Crystal, Space group, Theory, Remark, Result
Ba3Hf2PbO9, P-3m1, GGA-PBEsol, -, modulus of rigidity (Hill average) 88.22 GPa; Young's modulus E in the Hill approximation 221.9 GPa; C11 267.2 GPa; C12 91.57 GPa; C13 98.93 GPa
SrMgCo2Si2, P-3m1, HSEsol, doubtful, modulus of rigidity (Hill average) 52.63 GPa; Young's modulus E in the Hill approximation 120.9 GPa; C11 147.4 GPa; C12 29.21 GPa; C13 5.49 GPa; C33 142.3 GPa
Lu2ZnSb, "Amm2, No. 38", PET-OMAD-S (machine-learned potential), -, modulus of rigidity (Hill average) 25.14 GPa; Young's modulus E in the Hill approximation 67.32 GPa; Hill-averaged Poisson ratio 0.339; longitudinal sound speed in the polycrystalline material 3.269 km s⁻¹; transverse acoustic velocity v_T in polycrystalline form 1.613 km s⁻¹; Debye temperature from elastic constants 189.4 K
Na2CaHfTe4, "P2/m, No. 10", GGA-PBEsol, -, modulus of rigidity (Hill average) 18.62 GPa; Young's modulus E in the Hill approximation 46.57 GPa; Hill-averaged Poisson ratio 0.251; longitudinal sound speed in the polycrystalline material 3.208 km s⁻¹; transverse acoustic velocity v_T in polycrystalline form 1.851 km s⁻¹
MgGeN2, "R-3m, No. 166", PET-OMAD-S (machine-learned potential), -, modulus of rigidity (Hill average) 152.8 GPa; Young's modulus E in the Hill approximation 362.9 GPa; C11 460.9 GPa; C12 117.7 GPa; C13 36.26 GPa; C33 445.9 GPa
RhPtGe, "F-43m, No. 216", PET-OMat-S (machine-learned potential), -, modulus of rigidity (Hill average) 65.78 GPa; Young's modulus E in the Hill approximation 175.5 GPa; C11 316.2 GPa; C12 105.9 GPa; C44 47.58 GPa; Hill-averaged Poisson ratio 0.334
CaNi3ZnAl, "P2/m, No. 10", PET-OMat-S (machine-learned potential), -, modulus of rigidity (Hill average) 54.20 GPa; Young's modulus E in the Hill approximation 138.1 GPa; Hill-averaged Poisson ratio 0.274; longitudinal sound speed in the polycrystalline material 5.547 km s⁻¹; transverse acoustic velocity v_T in polycrystalline form 3.094 km s⁻¹; Debye temperature from elastic constants 415.1 K
CuAgCdSiSe2Te2, "P1, No. 1", GGA-PBEsol, -, modulus of rigidity (Hill average) 19.16 GPa; Young's modulus E in the Hill approximation 51.62 GPa; highest zone-center phonon frequency of the computed cell 377.4 cm⁻¹; mixing enthalpy with respect to C2 Cu2CdSiSe2Te2 and C2 Ag2CdSiSe2Te2 0.222 meV/atom; Hill-averaged Poisson ratio 0.347; longitudinal sound speed in the polycrystalline material 3.754 km s⁻¹
ZrTaAl4, "F-43m, No. 216", PET-MAD-S 1.6 (machine-learned potential), -, modulus of rigidity (Hill average) 107.0 GPa; Young's modulus E in the Hill approximation 253.2 GPa; C11 277.6 GPa; C12 60.99 GPa; C44 106.1 GPa; Hill-averaged Poisson ratio 0.183
TaTiN2, "Pmma, No. 51", MACE-MPA-0 (machine-learned potential), -, modulus of rigidity (Hill average) 145.0 GPa; Young's modulus E in the Hill approximation 377.7 GPa; Hill-averaged Poisson ratio 0.302; longitudinal sound speed in the polycrystalline material 7.061 km s⁻¹; transverse acoustic velocity v_T in polycrystalline form 3.757 km s⁻¹; Debye temperature from elastic constants 572.9 K
CaInO6I, "P312, No. 149", PET-MAD-S 1.6 (machine-learned potential), -, modulus of rigidity (Hill average) 46.49 GPa; Young's modulus E in the Hill approximation 120.3 GPa; C11 219.0 GPa; C12 111.0 GPa; C13 50.59 GPa; C33 104.9 GPa
TiRhCu2, "P4/mmm, No. 123", PET-MAD-S 1.6 (machine-learned potential), -, modulus of rigidity (Hill average) 66.77 GPa; Young's modulus E in the Hill approximation 176.7 GPa; C11 238.8 GPa; C12 163.8 GPa; C13 124.9 GPa; C33 209.9 GPa
AgGa3As2S2, "P-4m2, No. 115", PET-MAD-S 1.6 (machine-learned potential), -, modulus of rigidity (Hill average) 27.30 GPa; Young's modulus E in the Hill approximation 71.53 GPa; C11 112.1 GPa; C12 25.29 GPa; C13 49.58 GPa; C33 91.46 GPa
Cs2Pt3Te4, "Fmmm, No. 69", PET-MAD-S 1.6 (machine-learned potential), -, modulus of rigidity (Hill average) 7.95 GPa; Young's modulus E in the Hill approximation 20.78 GPa; Hill-averaged Poisson ratio 0.308; longitudinal sound speed in the polycrystalline material 1.984 km s⁻¹; transverse acoustic velocity v_T in polycrystalline form 1.046 km s⁻¹; Debye temperature from elastic constants 106.8 K
SrPtO3, "P63mc, No. 186", PET-MAD-S 1.6 (machine-learned potential), -, modulus of rigidity (Hill average) 25.98 GPa; Young's modulus E in the Hill approximation 70.09 GPa; C11 124.4 GPa; C12 37.71 GPa; C13 30.05 GPa; C33 290.4 GPa
BaMg3La2, P4/mmm, MACE-MPA-0 (machine-learned potential), -, modulus of rigidity (Hill average) 18.03 GPa; Young's modulus E in the Hill approximation 44.97 GPa; C11 44.78 GPa; C12 23.67 GPa; C13 22.71 GPa; C33 39.50 GPa